Computed values

bare Cu(110), reaction SiMe3(NMe2) → C5H14NSi* + H* (by C-H scission; SiMe3(NMe2) = (dimethylamino)trimethylsilane), 1.08 nm² cell by r2SCAN+rVV10 → Bader partial charge on the reacting C atom in the transition-state structure -0.98 e, Bader partial charge on the reacting H atom in the transition-state structure -0.08 e